{"compound": "Sc₃Rb₃Te₄Se₂", "space_group": "C2/m", "method": "DFT-r2SCAN", "atomic volume [Å^3/atom]": 32.1}
{"compound": "GaLi₂O₂F", "space_group": "P3̄m1", "method": "DFT-PBEsol", "compression modulus [GPa]": 112}
{"compound": "CaY3", "space_group": "Pmm2", "method": "DFT-r2SCAN", "N(E) within ~0.2 eV of EF [states/eV per atom]": 1.970, "mean Fermi velocity ⟨vF⟩ [10⁵ m/s]": 2.086, "unscreened plasma energy averaged over polarisation directions [eV]": 2.950, "direction-averaged ρλ [10⁻¹⁶ Ω m²]": 13.83, "ΔE relative to P6̄m2 [meV per atom]": 51.05}
{"compound": "Ruddlesden-Popper ZrBa₂O₄", "system": "at 12 GPa", "method": "HSE06+BSE", "n(589 nm) with excitonic effects": 2.180}
{"compound": "Ru₂LaB₂", "space_group": "Fddd", "method": "DFT-PBEsol", "remark": "without LO-TO splitting", "highest Γ-point phonon frequency [cm^-1]": 744}
{"compound": "Sn₂Rh₃Ba", "space_group": "P6/mmm", "method": "HISS", "remark": "doubtful: differences from other cells or methods may come from unequal k-meshes, smearings or other settings", "N(E) within ~0.2 eV of EF [states/eV per atom]": 0.299}
{"compound": "Eu2Fe4AsP3", "space_group": "Amm2", "system": "on the lattice of Eu2Pd4AsP3", "method": "HSEsol", "magnetic moment per atom [μB/atom]": 2.41}
{"compound": "TiTaGe", "space_group": "I4/mmm", "method": "MS-PBEl", "atomic volume [Å^3/atom]": 16.2}
{"compound": "CuPt₂Mo", "space_group": "P4/mmm", "method": "DFT-HSE06", "second-order elastic constant C13 [GPa]": 180.0, "second-order elastic constant C33 [GPa]": 312.0, "second-order elastic constant C44 [GPa]": 134.2, "Hill-averaged Poisson ratio": 0.288, "longitudinal sound speed in the polycrystalline material [km/s]": 4.944, "transverse elastic wave velocity in the polycrystal [km/s]": 2.699}
{"compound": "MgSc3C", "space_group": "Pm-3m", "method": "PET-OMAD-S (machine-learned potential)", "heat of formation [eV per atom]": -0.37}
{"compound": "Zn₂Sn₄S₃Se₃", "space_group": "P3m1", "system": "on the lattice of Hg4Zn2S3Se3", "method": "DFT-PBEsol", "theoretical Eg [eV]": 0.00}
{"compound": "VTe₂ (vanadium(IV) telluride)", "space_group": "P6̄m2", "system": "+2% biaxial strain in the (0001) plane, other dimensions held", "method": "r2SCAN+rVV10", "mean nearest-neighbour distance [Å]": 2.728, "minimum distance from V to its nearest neighbors [Å]": 2.727, "largest V–ligand distance in the first coordination shell [Å]": 2.730}
{"compound": "CuPtBa₂N", "space_group": "P4/mmm", "method": "MACE-MPA-0 (machine-learned potential)", "heat of formation [eV per atom]": -0.29}
{"compound": "TiSc₂B₆", "space_group": "P6/mmm", "method": "DFT-PBEsol", "second-order elastic constant C33 [GPa]": 407.0, "second-order elastic constant C44 [GPa]": 222.8, "Hill-averaged Poisson ratio": 0.116, "longitudinal sound speed in the polycrystalline material [km/s]": 11.40, "transverse elastic wave velocity in the polycrystal [km/s]": 7.516, "elastic Debye temperature θD [K]": 1164}
{"compound": "ThOsH6", "space_group": "R-3m", "system": "at 4 GPa", "method": "DFT-HSE06", "atomic volume [Å^3/atom]": 8.2}
{"compound": "Rh2O3(II)-type gallia", "system": "+2% uniaxial strain along [001]", "observed": "unstrained Ga2O3 (C2/m): band gap = 4.9 eV (bulk)", "method": "evGW0@PBEsol", "theoretical Eg [eV]": 4.40}
{"compound": "MoHfS₄", "space_group": "Pm", "method": "rVV10", "heat of formation [eV per atom]": -1.11}
{"compound": "kotulskite (palladium monotelluride)", "system": "-1.2% uniaxial strain along [1-100]", "method": "v2-sregTM", "N(E) within ~0.2 eV of EF [states/eV per atom]": 0.528, "mean Fermi velocity ⟨vF⟩ [10⁵ m/s]": 5.579}
{"compound": "CuCdPt₂", "space_group": "P4/mmm", "method": "PBEsol+SOC", "N(E) within ~0.2 eV of EF [states/eV per atom]": 0.466, "mean Fermi velocity ⟨vF⟩ [10⁵ m/s]": 6.166}
{"compound": "SrRa₂Br₆", "space_group": "P6̄2m", "method": "DFT-r2SCAN", "atomic volume [Å^3/atom]": 34.2}
{"compound": "WVSe2Te2", "space_group": "P3m1", "method": "PBEsol+DMFT", "maximum long-time d-shell magnetic moment in the paramagnetic phase [Bohr magnetons]": 0.703, "maximum short-time (τ = 0) d-shell moment [Bohr magnetons]": 1.956, "effective mass enhancement": 1.684}
{"compound": "HgMn₃Se₂Te₂", "space_group": "P3m1", "method": "MS2", "remark": "not the ground state", "maximum site-projected spin moment [Bohr magnetons]": 4.456}
{"compound": "In₂O₃ (indium sesquioxide)", "space_group": "Pbcn", "system": "+1.5% uniaxial strain along [010]", "observed": "unstrained In2O3 (Ia-3): electronic permittivity = 3.95; unstrained In2O3 (cubic, Tl2O3 type, Ia-3): refractive index = 2.08 (at 589.3 nm)", "method": "DFT-PBEsol", "remark": "doubtful", "⟨ε∞⟩": 5.487, "directionally averaged long-wavelength refractive index": 2.342}
{"compound": "ordered PbSi₁.₅Ge₁.₅", "space_group": "Cm", "method": "DFT-HSE06", "atomic volume [Å^3/atom]": 25.5}